First-principles data

| Crystal | Symmetry | Case | Theory | Remark | Energy of formation [eV] |
|---|---|---|---|---|---|
| Hf2TaMoSi2 | Pmc21, no. 26 | neutral Ta_i center, 24-atom supercell, referenced to the pure elements | r2SCAN | - | 7.07 |
| Cs2ZnS2 | Ibam, no. 72 | neutral O_i center, 30-atom supercell, referenced to the pure elements | r2SCAN | - | -0.94 |
| HfSn2Se6 | P-3m1 | neutral Se vacancy (site 1 of 3), 36-atom cell, from the pure elements | r²SCAN+D3(BJ) | - | 4.25 |
| TaSn2S4Se2 | C2/m, no. 12 | neutral Ta_Sn center, 27-atom supercell, referenced to the pure elements | MACE-MPA-0 (machine-learned potential) | doubtful: it includes the strain energy of another functional's geometry | -1.60 |